Simulation summary

Ca(N3)2 (space group Ccce) | DFT (r2SCAN) | ρ: 2.20 g/cm³ | decomposition energy ΔEd (compound minus competing phases): 138 meV per atom | cohesive energy: 4.55 eV atom⁻¹ [experiment: Ca(N3)2 (Fddd): density = 2.2 g/cm³]
NaLi4CuN2 (space group P6/mmm) | DFT (r2SCAN) | ρ: 2.47 g/cm³ | decomposition energy ΔEd (compound minus competing phases): 48 meV per atom | cohesive energy: 2.92 eV atom⁻¹ | density of states at the Fermi energy: 0.03 per eV per atom
Au5Cd (space group C2/m) | DFT (r2SCAN) | ρ: 16.99 g/cm³ | decomposition energy ΔEd (compound minus competing phases): 2 meV per atom | cohesive energy: 3.13 eV atom⁻¹ | density of states at the Fermi energy: 0.27 per eV per atom
BaGaF (space group Cmcm) | DFT (r2SCAN) | ρ: 4.85 g/cm³ | decomposition energy ΔEd (compound minus competing phases): 112 meV per atom | cohesive energy: 4.19 eV atom⁻¹ | density of states at the Fermi energy: 0.27 per eV per atom